Computed values

K₅Na₅Ga₂O₈ [P2₁, #4]
functional: r²SCAN
energy of formation: -1.66 eV per atom

GaSeBr [Pmn2₁, #31]
functional: HSE06+D3
energy of formation: -0.82 eV per atom

KAu₄In₄ [I4/m, #87]
functional: r2SCAN+rVV10
energy of formation: -0.27 eV per atom

GeSbTe2 [R-3m]
functional: r²SCAN
energy of formation: 0.07 eV per atom

ZnPt(CN)4 [P42/mcm]
functional: r2SCAN+rVV10
energy of formation: 0.12 eV per atom

LaReH10 [P-6m2]
functional: r²SCAN
energy of formation: -0.24 eV per atom

gamma-P₃N₅ [Imm2, #44]
functional: HSE06
energy of formation: -0.27 eV per atom
measured: P3N5 (phase not stated): formation enthalpy -71.4 kcal/mol, or -0.387 eV/atom (relative to white phosphorus)

TlAgI₂ [I4/mcm, #140]
functional: r2SCAN+rVV10
energy of formation: -0.51 eV per atom